Calculated properties

an N dangling bond (backed by three Ga) with S in place of the N near the interface of SiO2 on the polar faces of Al0.25Ga0.75N, 1.1 Å into the Al0.25Ga0.75N from interface 2, the N face, (000-1), of Al0.25Ga0.75N against SiO2; hybrid DFT (HSE06) (remark: one site in one model; a metastable level; the defect moves or rebonds away from this site; this method missed its lab check); energy of the +2/+1 transition level relative to the valence-band edge of Al0.25Ga0.75N 1.64 eV
two-Si-coordinated N dangling bond with extra F near the interface of Si3N4 and the polar faces of Al0.25Ga0.75N, Si3N4/Al0.25Ga0.75N interface #2 (N-polar, (000-1)), 1.8 Å on the amorphous Si3N4 side; HISS (remark: one site in one model; a metastable level in HSE06; a lower structure may be missing; a nearby site is lower; a lower state of another sort isn't counted; the same calculation in HSE06 missed its lab check); energy of the 0/-1 transition level relative to the valence-band edge of Al0.25Ga0.75N 4.43 eV
oxygen vacancy (V_O) in the vicinity of the Al2O3/Al0.25Ga0.75N(0001) interface, 0.8 Å from interface 1 into the amorphous Al2O3 layer, Ga-polar Al0.25Ga0.75N(0001) in contact with a-Al2O3, site with 2 Al, 1 Ga nearest neighbours; hybrid DFT (HSE06) (remark: one site in one model; a metastable level; a lower structure may be missing; this method missed its lab check); energy of the +2/+1 transition level relative to the valence-band edge of Al0.25Ga0.75N 2.28 eV; E_CBM(Al0.25Ga0.75N) − ε(+2/+1) 1.43 eV; +2/+1 trap level above the valence band edge of amorphous Al2O3 2.58 eV; E_CBM(a-Al2O3) − ε(+2/+1) 2.86 eV